{"compound": "a-SiO2 (4.1 OH/nm²)", "system": "reaction [C2H3O2]* + Ru(acac)2(CO)2 → [C2H3O2]Ru(acac)2(CO)* + CO (Ru(acac)2(CO)2 = bis(acetylacetonato)dicarbonylruthenium) at a full inhibitor layer of acetic acid (bound by AcOH + OH* → C2H3O2* + H2O; 3.4 per nm²), surface cell area 1.45 nm²", "method": "ωB97M-V//r²SCAN+rVV10", "remark": "not checked against measurements; an unconfirmed saddle; crowded by its periodic images; one patch of a glass that a learned potential made; the slab has a lower form", "energy barrier with respect to the adsorbed state [eV]": 2.11}
{"compound": "sapphire (Al2O3)", "system": "Rh_Al, spin-polarized, total moment 1 μB at charge state +1 and 0 μB at charge state 0", "method": "HSE06 + one-dimensional multiphonon theory", "remark": "depends on where the coupling is taken; such values missed their lab check badly, and real capture can be far faster", "direct MPE hole capture cross section at 300 K (initial charge 0) [cm²]": 3.2e-17, "direct MPE hole capture cross section at 150 K (initial charge 0) [cm²]": 4.2e-17, "direct MPE hole capture cross section at 450 K (initial charge 0) [cm²]": 3.1e-17, "direct multiphonon rate coefficient for hole capture at T = 300 K into the defect with initial charge q = 0 [cm³/s]": 2.6e-10, "activation energy of the hole capture cross section near 300 K for charge state 0 [eV]": -0.01}
{"compound": "hydroxylated monoclinic HfO2(-111), with 2.3 terminal OH and 2.3 bridging OH per nm²", "system": "surface Hf atom (bonded to 6 O, and to O of the adsorbate; 1.8 Å below the adsorbate-free surface's top heavy atom; one of 2 alike) beside the adsorbed product of the step OH* + MeSO3H → O3SMe* + H2O, coverage 0.76 per nm²", "method": "HSE06 ΔSCF on r²SCAN+rVV10 geometries", "remark": "its lab check passed, but had no case like this; its calibration, in a metal, may not carry over; the product may have lower forms; less sure for a transition metal in a compound", "Hf 4f7/2 binding energy (referenced to the vacuum level of the adsorbate-free surface, calibrated to one measured line) [eV]": 21.46}
{"compound": "regular Si-O bond near the interface of HfO2/SiO2 on Si(001)", "system": "1.7 Å into the amorphous SiO2 from interface 1, the upper (001) face of Si against SiO2, total charge 0, reaction: among the atoms of Si-O + H2O, a step that breaks Hf-O and O-H and forms O-H and Si-O", "method": "r²SCAN", "remark": "one path at one site in one model; a more direct path may be much lower; only H's modes are counted, with one too many at the saddle; not checked against measurements", "forward-barrier shift from zero-point motion with hydrogen [eV]": -0.069, "ΔZPE of the forward barrier for D [eV]": -0.049, "ΔZPE of the reverse barrier with hydrogen [eV]": -0.051, "ΔZPE of the reverse barrier with deuterium [eV]": -0.036, "change in reaction energy due to zero-point energy, for hydrogen [eV]": -0.019, "ZPE(final state) − ZPE(initial state), D isotope [eV]": -0.013}
{"compound": "gas-phase dissociative electron attachment e⁻ + InMe(O2CH) → In(O2CH) + CH3⁻", "method": "CCSD(T)//ωB97X-D3(BJ)", "remark": "not checked against measurements", "0 K thermochemical threshold energy [eV]": 0.62}
{"compound": "a Si dangling bond (backed by three Si) near the interface of SiO2 on Si0.75Ge0.25(001) strained to Si", "system": "0.8 Å into the Si0.75Ge0.25 from interface 2, total charge +1, reaction: Si-H + H on an anion → bare Si + H2", "method": "r²SCAN", "remark": "one path at one site in one model; the H2 is bound to the site; the same calculation in HSE06 missed its lab check", "backward barrier [eV]": 0.23}
{"compound": "Sc5Pt9Si7", "space_group": "P-6, no. 174", "system": "geometry optimized at the r²SCAN level", "method": "r²SCAN", "ρλ along the a axis at constant λ [×10⁻¹⁶ Ω m²]": 101, "resistivity–mean free path product for transport along c, constant-λ approximation [×10⁻¹⁶ Ω m²]": 42.5, "constant-mean-free-path ρλ (harmonic mean over the three principal axes) [×10⁻¹⁶ Ω m²]": 69.4}
{"compound": "gas-phase dissociative ionization e⁻ + Mg(OH)(OiPr) → Mg(OH) + OiPr⁺ (rearranged) + 2 e⁻", "method": "r²SCAN-D4//ωB97X-D3(BJ)", "remark": "not checked against measurements", "0 K thermochemical threshold energy [eV]": 9.52}
{"compound": "diamond cubic Si", "space_group": "Fd-3m", "system": "In on Si's site next to a vacancy of Si, charge -2, spin 1/2, about C2h symmetry", "method": "DD-PBE0 on HSE06 geometries", "total indium spin population [electrons]": 0.00, "total silicon spin population [electrons]": 1.00}
{"compound": "amorphous GaZnO_x (Ga/Zn = 1/1)", "system": "11 non-hydroxyl O atoms (those within 4 Å of the defect) at interstitial H (charge +1; as a hydroxyl; nearest metals Ga at 2.4 Å, Ga at 2.6 Å, Zn at 2.6 Å, Zn at 2.6 Å and Zn at 2.6 Å)", "method": "r²SCAN", "remark": "not checked against measurements; a learned potential made the glass; includes a lasting rearrangement of the glass; without the cell's charged background, about 0.2 eV higher per unit of positive charge", "average initial-state O 1s BE shift vs. the same atoms in the defect-free cell [eV]": 0.03}
{"compound": "Ga2O3 in the amorphous state", "system": "O atom (bonded to 3 Ga; 3.45 Å from the defect) at an O vacancy holding two H (charge +2; as one H on metal and a hydroxyl; the missing O was bonded to 3 Ga; nearest metals Ga at 1.8 Å, Ga at 1.9 Å, Ga at 2.2 Å, Ga at 2.8 Å and Ga at 2.9 Å)", "method": "r²SCAN", "remark": "such values missed their lab check; a learned potential made the glass", "C_Q(¹⁷O) [MHz]": 5.96, "asymmetry parameter of the nuclear quadrupole interaction": 0.35}
{"compound": "gas-phase reaction Ta(NEt2)5 + H2O → Ta(NEt2)4(OH) + HNEt2", "method": "transition-state theory on ωB97M(2)//PBE0-D3(BJ)", "remark": "not checked against measurements; the reactants first form a complex; the barrier from the reactants' complex may be much higher", "common logarithm of the pseudo-unimolecular rate constant in s⁻¹ at 200 °C with the co-reactant at 100 Pa": 1.0, "common logarithm of the pseudo-unimolecular rate constant in s⁻¹ at 300 °C with the co-reactant at 100 Pa": 1.1, "common logarithm of the pseudo-unimolecular rate constant in s⁻¹ at 400 °C with the co-reactant at 100 Pa": 1.2}
{"compound": "unsupported (110) nanosheet comprising 6 cationic layers of t-ZrO2 (P42/nmc)", "system": "indexed in a 3.6 × 3.6 × 5.2 Å basis, double-sided H2O adsorption, 3 per side per 26 Å² cell", "method": "r²SCAN on r²SCAN+rVV10 geometries", "remark": "not checked against measurements; some molecules are loosely bound and turn easily; sensitive to the arrangement of H", "abs. face-to-face vacuum-level offset [eV]": 0.00}
{"compound": "aqueous cleavage of the Si-As bond of SiH2(OH)-AsH2 (a cluster model of arsenic-doped silicon) by water", "system": "extra explicit H2O: 3, medium: pure water, mechanism: direct with no adduct", "method": "r²SCAN-D4/SMD//B3LYP-D4", "remark": "this method missed its lab check", "ΔG‡(25 °C, largest rise from reactants or any earlier minimum) [kJ mol⁻¹]": 72.1, "log10(k_Eyring/s⁻¹) per bond at 25 °C in pure water": 0.2}
{"compound": "In-Ga-Zn oxide (amorphous, 5:1:6 metal atomic ratio)", "system": "O atom (of a hydroxyl; neighbours Zn at 1.90 Å (which has 4 O), In at 2.34 Å (4 O); H at 0.971 Å; 0.97 Å from the defect) at interstitial H (charge -1; as a hydroxyl; nearest metals Zn at 2.3 Å, Zn at 2.4 Å, In at 2.7 Å, In at 2.7 Å and In at 3.1 Å)", "method": "r²SCAN ΔSCF", "remark": "a learned potential made the glass; metals trap two of the electrons, and in HSE06 such forms are almost never as stable as charge +1; includes a lasting rearrangement of the glass; without the cell's charged background, about 0.2 eV higher per unit of positive charge", "XPS chemical shift ΔEb of the O 1s level relative to its mean in the defect-free film [eV]": 0.62}
{"compound": "In-Ga-Zn oxide (amorphous, 2:1:2 metal atomic ratio)", "system": "O atom (bonded to 1 Ga and 3 Zn; 2.84 Å from the defect) at an O vacancy (charge 0; the missing O was bonded to 1 In, 1 Ga and 2 Zn; nearest metals Zn at 1.6 Å, Ga at 1.8 Å, Zn at 1.8 Å, In at 2.9 Å and Zn at 3.4 Å)", "method": "r²SCAN", "remark": "such values missed their lab check; a learned potential made the glass", "C_Q(¹⁷O) [MHz]": -3.01, "asymmetry parameter of the nuclear quadrupole interaction": 0.64}
{"compound": "the gas-phase dissociative electron attachment e⁻ + CoS → Co + S⁻", "method": "ωB97M-V//ωB97X-D3(BJ)", "remark": "not checked against measurements", "0 K thermochemical threshold energy [eV]": 1.51}
{"compound": "gas-phase ligand exchange Al(CH3)2Cl + Al(CH3)2Cl → Al(CH3)Cl2 + Al(CH3)3", "method": "PW6B95-D3(BJ)//ωB97X-D3(BJ)", "remark": "not checked against measurements", "reaction enthalpy ΔHr (298 K) [kJ mol⁻¹]": 17.8}
{"compound": "clean copper (111) surface", "system": "tetrakis(dimethylamido)hafnium adsorbed on a full inhibitor layer of 1,3-dimethylimidazol-2-ylidene (bound by IMe → C5H7N2* + ½ H2; 3.4 per nm²), surface cell area 1.48 nm²", "method": "r²SCAN+rVV10", "remark": "not checked against measurements", "molecular ΔE_ads (negative for binding) [eV]": -0.77}
{"compound": "dissociation of adsorbed AlH(CH3)2Br into adsorbed AlH(CH3)2 and Br on the Al/Sc-terminated Al3Sc(111) surface", "method": "rev-vdW-DF2", "remark": "this method puts whole depositions too far uphill", "reaction energy with each species adsorbed separately [eV]": -0.19}
{"compound": "dissociation of gaseous Si(OH)3 into Si(OH)2 and OH", "method": "ωB97M-V//ωB97X-D3(BJ)", "remark": "not checked against measurements", "bond strength (BDE, 0 K) [eV]": 3.22}
{"compound": "amorphous In-Ga-Zn oxide (In:Ga:Zn = 3:1:1)", "system": "Zn atom (bonded to 5 O at 2.01 to 2.10 Å), defect-free, quenched sample 4", "method": "LAK on r²SCAN geometries", "remark": "such values missed their lab check; a learned potential made the glass", "C_Q(⁶⁷Zn) [MHz]": 8.9}
{"compound": "otherwise bare Ge(001)-2×1 with one C atom paired with the first atom in its dimer", "system": "reaction H* + H* → H2(g) (recombinative desorption) at neighbouring atoms of two dimers in one row (Ge-H and Ge-H), 2.56 nm² supercell", "method": "r²SCAN+rVV10", "transition-state interatomic distance of the H–H bond made in the reaction [angstrom]": 1.02, "transition-state interatomic distance of the Ge–H bond broken in the reaction, smaller of two values [angstrom]": 1.86, "R(Ge-H) in the transition-state geometry, longer of the two bonds broken [angstrom]": 1.87, "νi(TS), lower bound [cm⁻¹]": 859}
{"compound": "β-Si3N4(0001) with 6.0 NH2 and 6.0 NH per nm²", "system": "reaction N-H* + SiMe(NMe2)3 → N-SiMe(NMe2)2* + HNMe2 (first ligand exchange), 1.50 nm² cell", "method": "HSE06-D3(BJ)//r²SCAN+rVV10", "remark": "not checked against measurements", "precursor-state adsorption energy before reaction (negative = bound) [eV]": -0.71, "energy of reaction between isolated reactants and isolated products [eV]": -0.52, "energy of reaction from isolated reactants to adsorbed products, before any product desorbs [eV]": -0.88, "ΔE_des of the gaseous product [eV]": 0.36}
{"compound": "Fe on Mo's site beside a vacancy of S in free-standing monolayer 2H-MoS2", "method": "HSE", "remark": "such values missed their lab check", "(+/0) CTL above the VBM [eV]": 0.34, "(+/0) CTL below the CBM [eV]": 1.89, "vacuum-aligned ε(+1/0) [eV]": -6.04, "(0/-) CTL above the VBM [eV]": 1.51, "(0/-) CTL below the CBM [eV]": 0.71, "vacuum-aligned ε(0/-1) [eV]": -4.87}
{"compound": "dissociative ionization of gaseous InF2Br into InFBr + F⁺ + 2 e⁻ by electron impact", "method": "PBE0-D3(BJ)//ωB97X-D3(BJ)", "remark": "not checked against measurements", "0 K thermochemical threshold energy [eV]": 21.67}
{"compound": "O on N's site in a stack of monoclinic ZrO2(010) between TiN(001) electrodes with 5.5 more O per nm²", "system": "outermost electrode layer at interface 1, site coordinated by 5 Ti, 9.2×10¹³ cm⁻²", "method": "HSE", "remark": "one site in one model; not checked against measurements", "E^f at EF of the metal electrode, vs. O2 and N2 molecules [eV]": -2.40}
{"compound": "adsorbate-free Mo(110)", "system": "N atom (in C5H15N2Si; bonded to 2 C and Si) of reacted SiMe2(NMe2)2 (split into C5H15N2Si (on Mo) and CH3 (on Mo)), adsorption density 0.89 nm⁻²", "method": "r²SCAN ΔSCF on r²SCAN+rVV10 geometries", "remark": "not checked against measurements; other products may be lower; the hole is probably overscreened in this small cell", "EB(N 1s) + Φ(adsorbate-free surface) − EB(N 1s, N bonded to 2 C and Si in SiMe2(NMe2)2 gas) [eV]": -0.52, "final-state (screening) part of the N 1s shift (relative to N bonded to 2 C and Si in gaseous SiMe2(NMe2)2, after adding the adsorbate-free surface's work function) [eV]": -1.92}
{"compound": "monolayer GeS in the SnS structure", "system": "ε_biaxial = +1%, optimised from a polar initial guess", "method": "r²SCAN", "remark": "not checked against measurements", "length of the armchair lattice vector [angstrom]": 4.737, "unit-cell length along the zig-zag direction [angstrom]": 3.571, "height difference h between the uppermost and lowermost atomic planes [angstrom]": 2.59, "polar displacement of the metal atoms along the armchair direction [angstrom]": 0.768, "in-plane polarization P_2D [pC/m]": 550, "metal-ion effective charge averaged over its polar off-centering [e]": 3.8}
{"compound": "Si0.5Ge0.5(100)-(2×1) slab whose dimer atoms each carry one H", "system": "C atom (in CF2; bonded to 2 F, and to Si and Ge of the surface) of reacted CF2 (inserted into a surface Ge-Si bond), adsorption density 0.82 nm⁻²", "method": "PBEsol ΔSCF on r²SCAN+rVV10 geometries", "remark": "not checked against measurements; one random arrangement of the alloy; other products may be lower", "C 1s XPS peak shift in binding energy, referenced to C with 2 bonded F neighbours in CF2 vapour [eV]": -5.95}
{"compound": "+2 charged peroxide defect (self-trapped holes) in amorphous InGaZnO4 with a low density of 5.53 g cm⁻³", "system": "within a few Å of an O atom contributing to the VBM, initially fourfold coordinated by Ga (1.95 Å) and Zn (1.97, 2.04, 2.08 Å)", "method": "r²SCAN", "remark": "a learned potential made the glass; not checked against measurements, and a related check on crystals missed; one site in one model; the holes would rather be in the valence band", "(2+/0) CTL below the CBM [eV]": 1.37, "(2+/0) CTL above the VBM [eV]": -0.09}
{"compound": "second transition state in the aqueous cleavage of the Si-H bond of Si(GeH3)F2-H (a cluster model of SiGe) by water", "system": "3 further explicit waters, in pure water, associative path; at this point: Si-H breaks and H transfer", "method": "ωB97M-V/SMD//B3LYP-D4", "Wiberg index of the scissile Si–H bond to the leaving group": 0.38, "intrinsic atomic orbital (IAO) charge on the Si center [e]": 1.52, "IAO atomic charge on the departing H atom [e]": -0.29}